Calculated properties

## clean GaAs(001)-c(4×4)α, reaction H2S(g) → SH* + H* (dissociative adsorption; SH goes to the Ga atom and H to the As atom) at the two atoms of one dimer (bare Ga and bare As), the dimer is the middle one of its block, 1.28 nm² cell
r²SCAN+rVV10 results
R(S-Ga) in the transition-state geometry, new bond: 2.39 angstrom
R(H-As) in the transition-state geometry, new bond: 1.72 angstrom
TS bond length of the S–H bond that is cleaved: 1.83 angstrom
lower bound on the imaginary mode frequency at the first-order saddle point: 789 cm^-1